Within optB88-vdW//r2SCAN+rVV10, the reaction hexyne → C6H9* + H* (by C-H scission; hexyne = 3-hexyne) on amorphous WO₃, OH coverage 4.1 nm⁻² (native WOx model) (surface cell area 1.46 nm²) (remark: r2SCAN+rVV10 missed its lab check on barriers; a lower path may exist; a spin crossing wasn't calculated; its electronic state is in doubt; one patch of a glass that a learned potential made) is found to have an energy barrier with respect to the adsorbed state of 2.01 eV and an energy of the transition state with respect to the separated reactants of 0.97 eV.